First-principles data

According to r2SCAN, UTa2NbC4 in R-3m, #166 has a volumetric mass density of 12.83 g/cc, an energy above the convex hull of competing phases of 0 meV/atom, a cohesive energy (E_coh) of 7.92 eV/atom and a DOS at E_F of 0.50 per eV per atom.
According to r2SCAN, RhSn4 in Im-3m has a volumetric mass density of 7.62 g/cc, an energy above the convex hull of competing phases of 288 meV/atom, a cohesive energy (E_coh) of 3.65 eV/atom and a DOS at E_F of 0.61 per eV per atom.
At the r2SCAN level, PbCdTeO6 in P312, #149 shows a volumetric mass density of 7.44 g/cc, an energy above the convex hull of competing phases of 29 meV/atom and a cohesive energy (E_coh) of 3.68 eV/atom.
According to r2SCAN+D4, SbBrCl4 in P1, #1 has a volumetric mass density of 2.89 g/cc and an energy above the convex hull of competing phases of 83 meV/atom.
According to r2SCAN+rVV10, RbBeP in P21/m, #11 has a volumetric mass density of 2.72 g/cc and a cohesive energy (E_coh) of 3.30 eV/atom.
At the r2SCAN+rVV10 level, Ra(PF6)2 in R-3m, #166 shows a volumetric mass density of 3.95 g/cc and a cohesive energy (E_coh) of 4.45 eV/atom.
At the PBE level, Ba5PtTlGa in Fmmm, #69 shows a volumetric mass density of 5.94 g/cc, an energy above the convex hull of competing phases of 17 meV/atom, a cohesive energy (E_coh) of 2.89 eV/atom and a DOS at E_F of 1.15 per eV per atom.
According to r2SCAN, AgCuCl2 in R-3m, #166 has a volumetric mass density of 4.04 g/cc and a cohesive energy (E_coh) of 2.88 eV/atom.
According to r2SCAN, Cu3Au-type Mg3In has a volumetric mass density of 3.51 g/cc, an energy above the convex hull of competing phases of -7 meV/atom, a cohesive energy (E_coh) of 1.99 eV/atom and a DOS at E_F of 0.37 per eV per atom.
According to r2SCAN, NaLi2AlH6 in P1, #1 has a volumetric mass density of 1.18 g/cc, an energy above the convex hull of competing phases of 25 meV/atom and a cohesive energy (E_coh) of 2.48 eV/atom.
According to r2SCAN, TiNbN3 in Cmcm, #63 has a volumetric mass density of 6.11 g/cc, a cohesive energy (E_coh) of 6.39 eV/atom and a DOS at E_F of 0.08 per eV per atom.
According to r2SCAN+U, NiRhF4 in C2/m, #12 has a volumetric mass density of 5.34 g/cc and an energy above the convex hull of competing phases of 146 meV/atom.
At the r2SCAN+U level, MnMo2O7 in R-3, #148 shows a volumetric mass density of 3.03 g/cc and an energy above the convex hull of competing phases of 30 meV/atom.
At the PBE level, Tl2SrF4 in Pbam, #55 shows a volumetric mass density of 6.02 g/cc, an energy above the convex hull of competing phases of 49 meV/atom and a cohesive energy (E_coh) of 4.09 eV/atom.
According to r2SCAN, CsLiRe2O8 in P-3m1, #164 has a volumetric mass density of 4.63 g/cc and a cohesive energy (E_coh) of 5.35 eV/atom.
According to r2SCAN, Mn3Os in Cmcm, #63 has a volumetric mass density of 10.72 g/cc, a cohesive energy (E_coh) of 4.52 eV/atom and a DOS at E_F of 0.70 per eV per atom.
According to r2SCAN+U, K4Ba3V4O15 in R-3m, #166 has a volumetric mass density of 3.37 g/cc.
At the r2SCAN+rVV10 level, Li3MoO4(OH) in R3m, #160 shows a volumetric mass density of 2.68 g/cc, an energy above the convex hull of competing phases of 55 meV/atom and a cohesive energy (E_coh) of 4.83 eV/atom.
According to r2SCAN, HfV6Sn2Ge4 in P6/mmm, #191 has a volumetric mass density of 8.04 g/cc, a cohesive energy (E_coh) of 4.72 eV/atom and a DOS at E_F of 0.471 per eV per atom.
According to PBEsol, MnPt(CN)2 in R-3m, #166 has a volumetric mass density of 7.32 g/cc and a DOS at E_F of 0.22 per eV per atom.
According to r2SCAN, ferruccite (sodium tetrafluoroborate) has a volumetric mass density of 2.42 g/cc and a cohesive energy (E_coh) of 4.97 eV/atom. In the lab, it shows a density of 2.47 g/cm³ (orthorhombic, 293 K).
According to rev-vdW-DF2, CsAuTe in Pmma, #51 has a volumetric mass density of 6.43 g/cc and an energy above the convex hull of competing phases of -61 meV/atom.
According to r2SCAN+rVV10, ZnIn2Te4 (zinc indium telluride) in I-4, #82 has a volumetric mass density of 5.72 g/cc, an energy above the convex hull of competing phases of -17 meV/atom and a cohesive energy (E_coh) of 2.90 eV/atom. In the lab, ZnIn2Te4 (I-4) shows a density of 5.83 g/cm³ (defect chalcopyrite).
According to r2SCAN, Li2HfAs2 in P-3m1 has a volumetric mass density of 6.20 g/cc, a cohesive energy (E_coh) of 4.04 eV/atom and a DOS at E_F of 0.04 per eV per atom.
At the r2SCAN level, LaRuCdH6 in F-43m, #216 shows a volumetric mass density of 6.30 g/cc, a cohesive energy (E_coh) of 3.14 eV/atom and a DOS at E_F of 0.42 per eV per atom.
At the r2SCAN level, LaPdZn in Pnma shows a volumetric mass density of 7.99 g/cc, an energy above the convex hull of competing phases of -28 meV/atom, a cohesive energy (E_coh) of 3.89 eV/atom and a DOS at E_F of 0.75 per eV per atom.
According to r2SCAN+rVV10, chalcostibite copper antimony disulfide in Pnma, #62 has a volumetric mass density of 4.91 g/cc and a cohesive energy (E_coh) of 3.50 eV/atom. Measurements on it find a density of 5.011 g/cm³ (chalcostibite, calculated from X-ray cell).
According to r2SCAN, CaCoIr2B2 in Cmmm, #65 has a volumetric mass density of 11.27 g/cc, an energy above the convex hull of competing phases of 118 meV/atom, a cohesive energy (E_coh) of 6.10 eV/atom and a DOS at E_F of 0.28 per eV per atom.
At the r2SCAN level, LiMoO2 in C2/c shows a volumetric mass density of 6.14 g/cc, an energy above the convex hull of competing phases of 116 meV/atom and a cohesive energy (E_coh) of 5.21 eV/atom.
According to PBE, CsPb in Pm-3m has a volumetric mass density of 4.35 g/cc and a cohesive energy (E_coh) of 1.24 eV/atom.
At the PBE level, MnAlF5 in Cmcm, #63 shows a volumetric mass density of 3.34 g/cc, an energy above the convex hull of competing phases of 11 meV/atom and a cohesive energy (E_coh) of 4.88 eV/atom. When MnAlF5 (Ama2) is measured, the density is 3.52 g/cm³ (pycnometry).
At the r2SCAN+D4 level, (C8H12N2)(Br2) in Immm, #71 shows a volumetric mass density of 1.53 g/cc and an energy above the convex hull of competing phases of 255 meV/atom.